Q: What does PBEsol give for GdNbO₄ (gadolinium niobate) (P2/c)?
A: The average of the 6 shortest interatomic distances from the Nb site is 2.024 Å.

Q: What does r2SCAN give for MgCdZn₂S₄ (I4̄)?
A: The ΔHf is -1.1 eV atom⁻¹.

Q: What does r2SCAN give for Be₂CdZn₂S₅ (R3m)?
A: The minimum optical phonon frequency ω_min at the Γ point (imaginary modes negative) is 42.75 1/cm, the mean high-frequency relative permittivity is 5.293, the isotropically averaged refractive index n(λ → ∞) is 2.301 and the refractive index difference ne − no is 0.065.

Q: What does PBEsol give for Sc2HfO (Cmmm)?
A: The average volume per atom is 17 Å^3/atom.

Task: estimate the PBEsol result for Hf₄NiGe (I422).
Answer: bulk modulus B0 138 GPa

Q: What does HSE06 give for KHF₂ (potassium bifluoride) (R3̄m)?
A: The calculated band gap is 8.7 eV.

Task: estimate the HSE06 result for Mg3Ga (Pm-3m).
Answer: average volume per atom 20 Å^3/atom

Q: What does r2SCAN+D3(BJ) give for Li2HOCl (P4mm)?
A: The harmonic mean of the directional hole effective masses is 1.394 m0.